DFT results

BaLa (P-3m1); HSE03+SOC; bulk modulus 15 GPa
TiMnCoSn (F-43m), biaxial ε∥ = +3%, (001) plane; HISS (remark: without LO-TO splitting); highest zone-center phonon frequency 302 cm⁻¹
Ta2NbTiS8 (Pmm2); HSE06+D3(BJ) (remark: doubtful: the cell isn't fully relaxed); net magnetic moment 0.09 μB per atom
Ba2Ag2S2Se (C2/m), biaxial ε∥ = +1.5%, (001) plane; SevenNet-l3i5 (machine-learned potential) (remark: without LO-TO splitting); highest zone-center phonon frequency 196 cm⁻¹
Ca4Po3Te (Pm-3m); PBEsol; mean electron effective mass 0.33 electron masses
Na2ScSbSe4 (P2/m); MACE-MPA-0 (machine-learned potential) (remark: without LO-TO splitting); highest zone-center phonon frequency 229 cm⁻¹
NiGaP (F-43m); HSE06 (remark: doubtful: it includes the strain energy of another functional's geometry); formation energy -0.34 eV per atom
ordered MgSe0.5Te0.5 (R3m); r2SCAN; lowest optical phonon at the zone centre (negative if imaginary) 50.13 cm⁻¹
InB4PSb3As (P1); PBEsol; Vickers hardness (empirical estimate) 11.05 GPa; longitudinal speed of sound in a polycrystal 5.787 km/s; transverse speed of sound in a polycrystal 3.529 km/s; elastic Debye temperature 444.5 K
TaNbAsP (Pc); r2SCAN; lattice constant a 4.802 Å; lattice constant b 4.795 Å; lattice constant c 6.261 Å; density 9.467 g/cm³; mean distance to the nearest neighbour 2.558 Å; β of the conventional cell 112.5 °
PtAgCu6 (P4/mmm); EAM (force field) (remark: without LO-TO splitting); highest zone-center phonon frequency 247 cm⁻¹
wolframite-type MgMoO4 (P2/c); PBEsol; elastic Debye temperature 433.6 K
CdZn2Se2Te (P3m1); r2SCAN; volume 26.6 Å³ per atom
Cs2AlH5 (P4/mmm); SCAN; volume 19.8 Å³ per atom
CaMn2P2 (P-3m1), -1.5% [0001] uniaxial strain; HISS (remark: doubtful); energy relative to the unstrained cell 1.516 meV/atom; uniaxial stress, positive in tension -1.529 GPa
BaAlSnH (P3m1); PET-OMat-S+D3(BJ) (machine-learned potential); elastic constant C44 38.19 GPa; Poisson's ratio (Hill average) 0.181; longitudinal speed of sound in a polycrystal 4.164 km/s; transverse speed of sound in a polycrystal 2.599 km/s; elastic Debye temperature 296.9 K
ordered Hf0.5Zr0.5O2 (P-4m2); vdW-DF3-opt2; volume 11.2 Å³ per atom
Ge3C (P-6m2); r2SCAN (remark: doubtful); density of states within about 0.2 eV of the Fermi level 0.162 states/eV per atom
Si3C (R3m); vdW-DF2; density of states within about 0.2 eV of the Fermi level 0.067 states/eV per atom
Ga3NP2 (C222); B3PW91; calculated band gap 1.33 eV
In3Al2P2Sb3 (R3m), biaxial ε∥ = +3%, (0001) plane; PBEsol; volume 29.8 Å³ per atom
LuSeH (P-6m2); TM (remark: doubtful: the cell isn't fully relaxed); volume 15.3 Å³ per atom
Pb6S5Se (C2/m); r2SCAN; volume 27.1 Å³ per atom
LiAgSe (Cmme), in the LiAgS lattice; DSH; calculated band gap 2.80 eV
B2 RhAl (Pm-3m), -2% biaxial strain in the (111) plane; PBEsol; density of states within about 0.2 eV of the Fermi level 0.272 states/eV per atom; mean Fermi velocity 5.654 10⁵ m/s; energy relative to the unstrained cell 14.05 meV/atom; mean in-plane stress, positive in tension -8.762 GPa
Li2LaBiSe2S2 (P2/m); PBEsol; bulk modulus 43 GPa
RhB2 (Pmmn); AM05; formation energy -0.14 eV per atom
TaW2MoN4 (Amm2); HSE12s; volume 10.1 Å³ per atom
NbNi2Ga (P4/mmm); SevenNet-0 (machine-learned potential); lowest optical phonon at the zone centre (negative if imaginary) 119.5 cm⁻¹
SrLa2Hg3 (P4/mmm); HSE06 (remark: without LO-TO splitting); highest zone-center phonon frequency 103 cm⁻¹
KBrCl2 (R-3m); PBE0 (remark: without LO-TO splitting); highest zone-center phonon frequency 285 cm⁻¹
Ca2YLuCo4Ge4 (C2/m); HSE06; calculated band gap 0.00 eV